Calculated properties

formula; symmetry; system; functional; remark; result; experiment
nickel zinc silicide NiZn2Si; I-4m2, No. 119; -; r²SCAN; -; E_f -0.02 eV per atom; -
NiCuIn4; P4/mmm; at 3 GPa; PET-MAD-S 1.6 (machine-learned potential); -; lowest zone-center optical phonon frequency (negative if imaginary) 74.18 cm-1; -
zinc-blende cadmium selenide; F-43m, No. 216; (110) in-plane biaxial strain of +1.2%; SCAN+rVV10; -; "strain energy per atom 1.667 meV atom⁻¹; average in-plane normal stress (+ tensile, − compressive) 1.005 GPa"; -
anti-rutile dititanium nitride; -; -; HISS; -; calculated bandgap energy 0.00 eV; -
niobium vanadium fluoride NbVF6; I4/mmm, No. 139; -; HISS; -; net spin moment 0.00 μ_B/atom; -
Ca2Os2Ge2C; C2/m, No. 12; -; r²SCAN; "doubtful: two programs disagree under PBEsol; without LO-TO splitting"; highest optical phonon frequency at Γ 935 cm-1; -
weberite strontium pyroantimonate; -; -; r²SCAN; -; longest O bond length in the first coordination shell 2.030 Å; -
sulvanite-type Cu3VTe4; P-43m; -; GGA-PBEsol; -; "Voigt–Reuss–Hill shear modulus 20.38 GPa; Young's modulus (Voigt–Reuss–Hill average) 51.16 GPa; C11 62.88 GPa; C12 20.80 GPa; C44 19.95 GPa; isotropic Poisson ratio (VRH) 0.255"; -
HfPtSe2Te2; Pm, No. 6; -; r²SCAN; doubtful: it includes the strain energy of another functional's geometry; E_f -0.78 eV per atom; -
hexagonal magnesium diboride; -; -; LDA; -; lowest zone-center optical phonon frequency (negative if imaginary) 347.8 cm-1; -
rubidium yttrium scandium sulfide Rb2YScS4; P-3m1, No. 164; -; optB86b-vdW; -; E_f -1.99 eV per atom; -
calcium magnesium hydride Ca2MgH6; P-3m1, No. 164; -; HSE06; -; calculated minimum direct energy gap 3.692 eV; -
BaSbAsO6; P312, No. 149; -; PET-OMAD-S+D3(BJ) (machine-learned potential); -; "lowest zone-center optical phonon frequency (negative if imaginary) 97.59 cm-1; κ_l,avg (300 K) 6.437 W/m-K; in-plane (⊥ c) lattice thermal conductivity at 300 K 7.614 W/m-K; κ_ph ∥ c at 300 K 4.082 W/m-K; direction-averaged lattice contribution to the thermal conductivity at 300 K with every element isotopically pure 6.465 W/m-K"; -
TaNbW2; Imm2; -; r²SCAN; -; "EPC constant λ 0.337; electronic mean free path ℓ at 300 K 11.76 nm"; -
In7P2As2Sb3; R3m, No. 160; -; LDA; -; calculated bandgap energy 0.00 eV; -
cesium lithium iridium chloride Cs2LiIrCl6; P-3m1, No. 164; -; HISS; -; calculated minimum direct energy gap 4.488 eV; -
In5AlAs3P3; P3m1, No. 156; -; GGA-PBEsol; doubtful: the gap is so narrow that the bands may be inverted; hole effective mass m_h* harmonically averaged over directions 0.061 mₑ; -
Li2HfN2; P-3m1; -; HSE06; -; calculated bandgap energy 2.99 eV; -
Cd2Zn5Se7; R3m; -; GGA-PBEsol; -; incompressibility 60 GPa; -
tungsten(VI) oxide; P-421m, No. 113; -; HSE06; doubtful: two programs disagree under PBEsol; calculated minimum direct energy gap 2.596 eV; WO3 (P21/c): smallest direct gap 3.5 eV (direct optical gap, photoelectrochemical)
calcium indium gallium telluride Ca2In3GaTe8; Pm, No. 6; (010) in-plane biaxial strain of +2.4%; PET-OMat-S (machine-learned potential); -; cell volume per atom 35.8 Å^3/atom; -
ZrSiC2; Cm, No. 8; -; GGA-PBEsol; -; lowest zone-center optical phonon frequency (negative if imaginary) 122.4 cm-1; -
SrLa2Ag intermetallic; P4mm, No. 99; -; GGA-PBEsol; -; "mean density of states in a window of roughly ±0.2 eV centred on E_F 1.167 states/eV per atom; Voigt–Reuss–Hill shear modulus 15.45 GPa; Young's modulus (Voigt–Reuss–Hill average) 39.06 GPa; C11 51.28 GPa; C12 12.05 GPa; C13 21.68 GPa"; -
Mn7S3Te4; Imm2, No. 44; in the Zn7S3Te4 lattice; BLYP; -; calculated bandgap energy 0.00 eV; -